DFT results

Q: What does r²SCAN give for Co substituting for Cu (site 1 of 2) in PtNiCu2 (I-4m2) (25% Co) (remark: doubtful: the average over energy may be far from the value at the Fermi level itself, and can even change the other way)?
A: The density of states within about 0.4 eV of the Fermi level is 0.877 states/eV per atom.

Task: estimate the mBEEF result for a bismuth-on-tantalum substitution in 2H-tantalum disulfide (dopant: Bi, 12.5%) (remark: doubtful: the cells may differ in a second way, such as a distortion that only some of them made, so their differences needn't come from the stated change).
Answer: density of states within about 0.4 eV of the Fermi level 0.459 states/eV per atom

Q: What does HSE06 give for a neutral calcium-on-platinum antisite defect (13-fold site) in Ba₂CaPt₇B₂ (No. 12) (36-atom host supercell)?
A: The density of states within about 0.4 eV of the Fermi level is 0.233 states/eV per atom.

Q: What does HISS give for Mg₆Y₂Zr (No. 191)?
A: The density of states within about 0.4 eV of the Fermi level is 0.642 states/eV per atom.

Task: estimate the HSE06 result for Hf2WTiO8 (C2).
Answer: density of states within about 0.4 eV of the Fermi level 0.061 states/eV per atom, spin polarisation near the Fermi level 96.99 % and largest spin moment on one atom 0.683 μB

Q: What does HSE06 give for a neutral rhodium vacancy in Li₂RhGa (No. 216) (32-atom host supercell)?
A: The density of states within about 0.4 eV of the Fermi level is 0.263 states/eV per atom.

Task: estimate the r²SCAN result for Hf₂TiGe₂ (No. 127).
Answer: density of states within about 0.4 eV of the Fermi level 0.704 states/eV per atom, shear modulus (Hill average) 96.50 GPa, Young's modulus (Hill average) 236.9 GPa, elastic constant C11 271.7 GPa, elastic constant C12 72.91 GPa and elastic constant C13 94.99 GPa

Task: estimate the r²SCAN result for IrPd3 (I4/mmm).
Answer: density of states within about 0.4 eV of the Fermi level 1.379 states/eV per atom